Simulation summary

Crystal, Symmetry, Functional, Remark, Result
TlAg2SbCl6, R-3, r2SCAN+rVV10, -, avg. Bader charge (Tl) 0.77 e; avg. Bader charge (Ag) 0.62 e; avg. Bader charge (Sb) 1.69 e; avg. Bader charge (Cl) -0.62 e
RbAg2BiCl6, R3, r2SCAN shifted to the HSE06 gap + spin-orbit coupling, -, energy at which direct absorption first reaches 1 per micrometre 3.02 eV; calculated offset of the absorption onset above the band gap 0.06 eV; energy at which direct absorption first reaches 10 per micrometre 3.80 eV; direct-transition absorption coefficient α(589 nm) 0.00 per μm; photovoltaic efficiency limit of a 0.5 μm film from direct optical transitions 4.1 %
RuNbTe₂, "P2₁/c, No. 14", r2SCAN+rVV10, -, avg. Bader charge (Ru) -0.48 e; avg. Bader charge (Nb) 1.19 e; avg. Bader charge (Te) -0.35 e
Y3ScSb4, Cmmm, DFT-HSE06, -, calculated VBM–CBM gap 0.00 eV
Bi₂In₆Pt, "P6̄2m, No. 189", r2SCAN+rVV10, elastically unstable, elastic stiffness C11 60.5 GPa; elastic stiffness C12 71.7 GPa; elastic stiffness C13 43.6 GPa; elastic stiffness C33 72.8 GPa; elastic stiffness C44 14.3 GPa
WNbSrBaO₆, "F4̄3m, No. 216", r2SCAN+U, -, avg. Bader charge (Ba) 1.57 e; avg. Bader charge (Sr) 1.65 e; avg. Bader charge (Nb) 2.76 e; avg. Bader charge (W) 2.15 e; avg. Bader charge (O) -1.36 e
V₃CeCs₂F₁₂, "R3̄m, No. 166", DFT-HSE06, -, calculated VBM–CBM gap 0.10 eV
Cs₂SiSeS₂, "C2/m, No. 12", r2SCAN+rVV10, -, Vzz(Si) -3.36 ×10²¹ V/m²; Si quadrupolar asymmetry parameter ηQ 0.79; Vzz(Se) 29.9 ×10²¹ V/m²; Se quadrupolar asymmetry parameter ηQ 0.13
HgDy₂O₄, "C2/m, No. 12", DFT-r2SCAN, -, V/N 14.8 A^3/atom
SnIn₂Zn₂, "P4/mbm, No. 127", DFT-r2SCAN, -, avg. Bader charge (Zn) -0.12 e; avg. Bader charge (In) 0.19 e; avg. Bader charge (Sn) -0.14 e
FrCdSbTe3, P21/m, r2SCAN+rVV10, -, occupation n_4d per Cd atom 10; mean energy of the filled cadmium 4d states measured from the valence band edge -8.41 eV; occupation n_5s per Sb atom 1.9; mean energy of the filled antimony 5s states measured from the valence band edge -8.31 eV; occupation n_5p per Sb atom 2.7; occupation n_5s per Te atom 1.9
Ga₃Ir₂Ba₃, "Cmcm, No. 63", DFT-r2SCAN, -, ρλ product along the least favorable axis 77.4 ×10⁻¹⁶ Ω m²
ZrDyLiS₄, "Imma, No. 74", DFT-r2SCAN, -, effective mass of electrons along the crystallographic a axis 0.33 m_0; electron mass parallel to the b-axis 0.67 m_0; me*[001] 1.1 m_0
Ba₂FeB₂O₆, "P1̄, No. 2", r2SCAN+U, -, net spin moment 0.00 μB per atom
Sr2Au3Sn5, Ibam, DFT-r2SCAN, -, avg. Bader charge (Sr) 1.45 e; avg. Bader charge (Au) -1.08 e; avg. Bader charge (Sn) 0.06 e
PdSrBaF₆, "Aea2, No. 41", DFT-r2SCAN, -, electron effective mass 34.00 m_0
HgCaO₂, "R3̄m, No. 166", DFT-r2SCAN, -, electron effective mass 0.63 m_0
CsCl-type CdTm, -, DFT-r2SCAN, -, minimum Tm–Cd interatomic distance 3.18 Å
Y5GeSi2, I4/mcm, DFT-r2SCAN, -, occupation n_3p per Si atom 3.1; centroid of the occupied Si 3p PDOS (EF = 0) -2.49 eV
AgMgO2, Cmmm, DFT-r2SCAN, -, G-modulus 51.4 GPa; E-modulus 137 GPa; Poisson's ratio 0.33; theoretical density 5.77 g/cm3; bulk modulus (K) 133 GPa; Ranganathan–Ostoja-Starzewski anisotropy index 3.4
SnCr₃Cu₂S₈, "R3̄m, No. 166", DFT-r2SCAN, "metallic, and in good metals electrons carry most of the heat", Pugh ratio (K/G) 2.31; vl 5.76 km s⁻¹; S-wave velocity VS 3.02 km s⁻¹; average sound speed v_avg 3.38 km s⁻¹; ΘD 383 K; minimal lattice thermal conductivity (k_min) 0.96 W/(m K)
Pd₄Sc₄Y₅, "I4/m, No. 87", DFT-r2SCAN, -, magnitude of the Pd quadrupole coupling constant 157 MHz; highest zero-field quadrupole resonance frequency of the Pd nuclei 42.0 MHz
BiRb₃Sb₂O₆, "P3̄m1, No. 164", DFT-r2SCAN, -, magnitude of the Sb quadrupole coupling constant 392 MHz; highest zero-field quadrupole resonance frequency of the Sb nuclei 118 MHz; Vzz(O) 10.0 ×10²¹ V/m²; O quadrupolar asymmetry parameter ηQ 0.09; magnitude of the O quadrupole coupling constant 6.19 MHz; highest zero-field quadrupole resonance frequency of the O nuclei 1.85 MHz
InO₂F₄, "C2/m, No. 12", r2SCAN+rVV10, -, intralayer electron effective mass 12 m_0; DOS effective mass md* of the conduction band 7.2 m_0; electron effective density of states (Nc) at 300 K 4.8e+20 cm⁻³; gap to the next-higher conduction band in the same spin channel 0.64 eV; hole effective mass 3.6 m_0; in-plane hole mass 2.9 m_0
Ga₃Na₂Sb₃, "Pnma, No. 62", r2SCAN + spin-orbit coupling, -, energy separation of the spin-split valence bands 0.00 meV; valence-band spin-splitting strength αv 0.00 eV Å; conduction-band spin splitting Δc 0.00 meV; coefficient α of the linear-in-k spin splitting in the conduction band 0.00 eV Å
Mg2Ni6C, P4/mmm, DFT-r2SCAN, -, "plasma energy ħω_p 2.03 eV; RMS Fermi velocity 3.80 ×10⁵ m/s; product of resistivity and mean free path 47.8 ×10⁻¹⁶ Ω m²; ωp,min 1.67 eV; largest principal plasma frequency 2.19 eV; ρλ product along the best axis 40.8 ×10⁻¹⁶ Ω m²"
Sn₃Pt₁₂Co, "P4/mmm, No. 123", DFT-r2SCAN, -, DOS at EF with SOC 0.55 per eV per atom
Rh₂NbMg₂, "Cmmm, No. 65", DFT-r2SCAN, -, ρλ product along the least favorable axis 14.3 ×10⁻¹⁶ Ω m²
VNaCs₂O₄, "P2₁/m, No. 11", r2SCAN + spin-orbit coupling, -, energy separation of the spin-split valence bands 0.00 meV; valence-band spin-splitting strength αv 0.00 eV Å; conduction-band spin splitting Δc 0.00 meV; coefficient α of the linear-in-k spin splitting in the conduction band 0.00 eV Å
PuNp₂K₃Se₆, "C2/m, No. 12", r2SCAN+rVV10, -, occupation n_5f per Pu atom 5.3; mean energy of the filled plutonium 5f states measured from the valence band edge -0.86 eV; occupation n_4p per Se atom 4.7; mean energy of the filled selenium 4p states measured from the valence band edge -2.70 eV
Co₃MgNa₂O₈, "C2/m, No. 12", r2SCAN+U, -, mh* (∥ b) 2.9 m_0; effective mass of holes at 12° to the a-axis 7.6 m_0; hole eff. mass (12° from ab-plane normal) 17 m_0
GaCo₅Hf₂B₂, "P4/mbm, No. 127", DFT-r2SCAN, -, minimum Co–B interatomic distance 2.08 Å; minimum Hf–B interatomic distance 2.48 Å; minimum Co–Ga interatomic distance 2.52 Å